First-principles data

r2SCAN molecular dynamics gives the recoil ejection of CuCl from the surface of initially clean Cu(100) with 7.9 Cl atoms added per nm² (kick along the outward normal to the group CuCl as a whole with ligands that it shared with its neighbours, which has 8 Cu-Cu, 1 Cu-Cl and 3 Cl-Cu bonds to the surface and whose Cu lies 1.66 Å below the highest atom, 1.01 nm² cell at 0 K, one trajectory after a recoil of 6.533 eV) a force pulling the CuCl back (at 129.41 fs) of 0.92 eV/Å, a force pulling the CuCl back (at 154.88 fs) of 0.95 eV/Å, a force pulling the CuCl back (at 179.69 fs) of 1.12 eV/Å, a force pulling the CuCl back (at 212.71 fs) of 0.82 eV/Å and a force pulling the CuCl back (at 257.17 fs) of 0.26 eV/Å.